| Formula | Space group | Theory | Result |
|---|---|---|---|
| NiPdPt6Ge4 | Pm | r²SCAN | Pd–neighbour distance averaged over the 11 closest atoms 2.822 Å; Ni–neighbour distance averaged over the 11 closest atoms 2.788 Å |
| CoPd5HfGe4 | Amm2, no. 38 | r²SCAN | Pd–neighbour distance averaged over the 11 closest atoms 2.770 Å |